We ran r2SCAN+rVV10 on rev-vdW-DF2 geometries on an ordered monolayer of the silanetriol C7H10O3Si (O-H* + R-Si(OH)3 → O-Si(OH)2R* + H2O, R = benzyl) on α-quartz SiO2(0001) with 9.7 geminal silanols per nm² (3.25 molecules per nm², 2 per cell) (remark: this kind of calculation missed its lab check; such changes were mostly too negative; the silanes aren't cross-linked) and found that its work function change upon coating (vacuum level shift, no band bending) is -0.60 eV.
When Au substituting for Zn (Au_Zn) in cubic SZn (spin magnetic moments of 1 and 0 μB in charge states 0 and -1, respectively) is calculated with r²SCAN (remark: such values missed their lab check), the full width at half maximum of the emission band at 0 K for electron capture at charge 0 is 0.16 eV and the FWHM at 0 K of the luminescence from hole capture by a centre of charge -1 is 0.15 eV.
We ran rev-vdW-DF2 on the band of the bend of SiH bonded to three Si (2 modes per cell) at the reacting site before the step H* + H* → H2(g) (at neighbouring atoms of two dimers in one row (Si-H and Sn-H)) on H:Si(001)-2×1 (slab model with a cell area of 2.4 nm²) and found that its harmonic vibrational frequency (intensity-weighted average) is 590 cm⁻¹.
When one H2O molecule on free-standing graphene with a 16-atom hole (four rings, fused as in pyrene) whose 10 rim atoms each carry one F is calculated with RPBE-D3(0) on r2SCAN+rVV10 geometries (remark: r2SCAN+rVV10 missed its lab check on the few such cases measured), the physisorption energy (negative if bound) is -0.178 eV.